diamond (carbon), oxygen–sulfur complex (O_{C}–S_{C}), charge +2, atom: C with 3 C at 1.51 to 1.54 Å and 1 O at 1.52 Å, 1.5 Å from the defect by HSE06 ΔSCF on r2SCAN geometries (remark: such values missed their lab check; one k-point can split like atoms by about 0.3 eV) -> C 1s core-level shift (CLS) referenced to the ideal bulk crystal 3.70 eV
Nb_6 on the (101) face of α-cristobalite SiO2, single silanol number 4.9 OH/nm², unreacted with the surface by DFT (PBEsol) (remark: the same calculation in r2SCAN+rVV10 missed its lab check; rests on an intact structure that is metastable against reacting with the surface; the flat form isn't level) -> energy of the heaped or upright form relative to the flat-lying form -2.62 eV
oxidation of the Si-C bond of Si(OH)F2-CH3 (model cluster, low-k organosilicate) by aqueous PAA, 3 further explicit waters, etchant at 1 mol/L, multistep oxidation by LC-ωPBE-D3(BJ)/SMD//B3LYP-D4 (remark: this method missed its lab check) -> relative Gibbs energy of the pre-reactive complex (25 °C, separated reactants as zero) 22.5 kJ mol⁻¹, Gibbs energy of the first transition state relative to the separated reactants (2 Si-O bonds form and 3 H transfers, 25 °C) 96.2 kJ/mol, ΔG(separated reactants → intermediate adduct) at 25 °C 54.0 kJ mol⁻¹, Gibbs energy of the second transition state relative to the separated reactants (C-O forms, Si-C breaks and O-O breaks, 25 °C) 156.6 kJ/mol, relative free energy of the product complex (PC) at 25 °C, with the sum of the isolated reactants set to zero -315.3 kJ mol⁻¹
reactant complex of the gas-phase abstraction Pt(MeCp)(CH3)3 + CF3 → Pt(MeCp)(CH2)(CH3)2 + CHF3, doublet by r2SCAN-D4//ωB97X-D3(BJ) (remark: not checked against measurements) -> H(298 K) − ΣH(free reactants, 298 K) -6.6 kJ mol⁻¹
Ti_Hf defect in a Mo(110)/monoclinic HfO2(010)/Mo(110) capacitor (O excess of 5.6 nm⁻²), 10.5 Å from the electrode's outer plane at interface 2, in the monoclinic HfO2, at a site bonded to 7 O, 9.4×10¹³ per cm² by HSE06 hybrid DFT (remark: one site in one model; a hybrid's energy for a metal is a doubtful reference; not checked against measurements) -> defect formation energy with EF at the electrode Fermi level, relative to bulk hcp Ti and hcp Hf 1.53 eV
subsurface H interstitial at the Al-terminated Al3Ta(110) surface, 1.4 H atoms/nm², most stable site 2.15 to 5 Å deep by rev-vdW-DF2 -> H height above the topmost atoms of the clean surface -3.80 Å, minimum H–Ta interatomic distance 1.83 Å, minimum H–Al interatomic distance 1.93 Å, AIM atomic charge q_H -1.08 e
aqueous cleavage of the Si-N bond of SiCl(OH)2-NHSiH3 (a cluster model of nitride with leftover Cl) by HF with H3PO4, 3 further explicit waters, etchant at 1 mol/L, its parts already together, associative path by ωB97M-V/SMD//B3LYP-D4 (remark: this method missed its lab check; ωB97M-V's Si-N barriers are far below those from measured etch rates) -> gas-phase ΔEel part of the activation Gibbs energy at 25 °C -63.8 kJ mol⁻¹, solvation contribution to the Gibbs free energy of activation (implicit solvent, 25 °C) 39.2 kJ mol⁻¹, zero-point energy contribution to the Gibbs free energy of activation at 25 °C 14.8 kJ mol⁻¹, ΔH_therm contribution to ΔG‡(25 °C) -2.1 kJ mol⁻¹, ΔG‡ − ΔH‡ at 25 °C (entropic term, −TΔS‡) 59.5 kJ mol⁻¹
rutile tin dioxide (P42/mnm), fluorine–zinc complex (F_{O}–Zn_{Sn}), charge 0, spin 1/2, about Cs symmetry, nucleus: Sn with 6 O at 2.01 to 2.14 Å, 2.14 Å from the atom with the most spin by HSE06 hybrid DFT -> spin density integrated over the atom's Voronoi cell -0.006 electrons, atomic s spin population ρs (PAW sphere) -0.004 electrons, l = 1 component of the spin population in the atom's PAW sphere -0.007 electrons, integrated d spin density inside the atomic PAW sphere -0.002 electrons, f component of the site's PAW-sphere spin magnetisation 0.001 electrons
bare iridium (111) substrate, band of the rock of CH3 bonded to Ir (mixed with the rock of CH3 bonded to Ga; 2 modes per cell) at the reacting site after the step GaMe3 → GaMe2* + Me*, 1.0 nm² cell by rev-vdW-DF2 (remark: not checked against measurements; the product may have lower forms) -> IR intensity per cell from the dynamic dipole normal to the surface 2.0 km/mol
Ru2Al3 (I4/mmm), one S atom captured by the Al monovacancy, the lowest of the inequivalent Al sites, S next to 4 Ru and 5 Al by r2SCAN+rVV10 on rescaled r2SCAN geometries (remark: not checked against measurements) -> interstitial S–vacancy binding energy without zero-point correction (positive = attractive) 4.83 eV, S–vacancy binding energy (relative to interstitial S, positive for attraction, with r2SCAN ZPE correction) 4.85 eV
Nb4N3 (I4/mmm), osmium diffusing by the vacancy mechanism, on Nb's site, paired with a vacancy of Nb by r2SCAN meta-GGA -> QTAIM (Bader) net atomic charge of Os at the saddle point 0.25 e, magnetic moment of Os at the transition state 0 Bohr magnetons, relaxation volume at the saddle point -5.7 Å3, nearest osmium-nitrogen distance at the transition state 2.09 Å
restructured a-Si3N4 with NH2 and NH, one impact of a neutral 25 eV O atom, incident along the normal, on a line that passes 1.12 Å from N 4.2 Å below the top and 0.41 Å from Si 5.2 Å below the top, slab at 0 K, depths below the host's highest atom, negative above it by r2SCAN molecular dynamics (remark: one trajectory, not a mean; a learned potential made the glass) -> lattice kinetic energy of the slab at time 0.5 fs 0.00 eV, lattice kinetic energy of the slab at time 4.1 fs 0.00 eV, lattice kinetic energy of the slab at time 7.8 fs 0.00 eV, lattice kinetic energy of the slab at time 11.4 fs 0.01 eV, lattice kinetic energy of the slab at time 15 fs 0.02 eV, lattice kinetic energy of the slab at time 18.6 fs 0.03 eV